Calculated properties

At the SOGGA level, neutral interstitial calcium (Ca_{i}) in CaPd2Sn (No. 194) (32-atom supercell) shows a density of states within about 0.4 eV of the Fermi level of 0.464 states/eV per atom.
According to r2SCAN, AgGe2P3 (Cc) has a lattice constant a of 6.712 Å, a lattice constant b of 11.74 Å, a lattice constant c of 6.683 Å, a density of 4.596 g/cm³, a mean distance to the nearest neighbour of 2.334 Å and a β of the conventional cell of 108.2 °.
According to r2SCAN+D3(BJ)-ATM, Na2PtS2(010) surface (No. 71) (6.6 Å thin film) has an electron affinity of 3.19 eV.
At the HISS level, ordered Ca3Ga0.5Al0.5(100) surface (No. 139) (7.9 Å thin film) shows a calculated band gap of 0.00 eV.
At the r2SCAN+D3(BJ)+SOC level, CdIn4La4Mg4Zn3 (No. 215) shows a volume of 24.4 Å³/atom.
At the r2SCAN+D3(BJ) level, a freestanding sheet of Hf2Se2Te4Ti (No. 12) (layer count 1) shows a formation energy of -1.01 eV/atom.
At the PBEsol level, CdMgS4Zn2 (No. 156) shows a calculated widest gap near the Fermi level of 1.600 eV and a calculated gap between filled and empty levels of 1.600 eV.
According to r2SCAN+D3(BJ)-ATM, the (100) surface plane of cesium uranate (Cs2UO4) (No. 139) (8.7 Å thin film) has a calculated band gap of 1.62 eV.
According to HISS, Ca3Y3As2PS3 (Cm) has a bulk modulus of 69 GPa.
According to MACE-MPA-0 (machine-learned potential), zircon-type ytterbium arsenate has a formation energy of -2.00 eV/atom.
At the HISS level, a (100) slab of HfSi2Ta2Zr (~8 Å thick, outermost Ta replaced by Mo) (remark: doubtful) shows a work function of 4.23 eV.
At the r2SCAN level, substitutional copper on the ruthenium site (Cu_{Ru}) (site 2 of 3) in Al7Rh2Ru5 (No. 10) (substitution level 1/10) shows a substitution energy of 0.21 eV.
According to r2SCAN, neutral hafnium on the titanium site (Hf_{Ti}) in ordered Hf0.5Ti0.5N (No. 166) (28 atoms per supercell, pure elements as reference) (remark: doubtful) has a formation energy of 0.12 eV.
At the r2SCAN level, substitutional gallium on the arsenic site (Ga_{As}) in AsCu3Pd4 (No. 139) (substitution level 1/4) shows a density of states within about 0.4 eV of the Fermi level of 0.361 states/eV per atom.
According to PBEsol, Ca4La4Ag16Si15Ge (I4mm) has a density of states within about 0.4 eV of the Fermi level of 0.277 states/eV per atom.
At the HSE06 level, substitutional gallium on the cadmium site (Ga_{Cd}) (next to 1 S and 3 Se) in Cd5MgS2Se4 (No. 146) (substitution level 1/10) shows a calculated widest gap near the Fermi level of 1.641 eV and a calculated gap between filled and empty levels of 0.000 eV.